DFT results

Calculations on MnGe3O8 in Immm with r2SCAN yield a volume of 9.3 Å³/atom.
Calculations on a (02-21)-oriented surface of Sr6ScAl(BO3)6 in R-3 with r2SCAN yield a surface energy γ of 1.05 J/m2.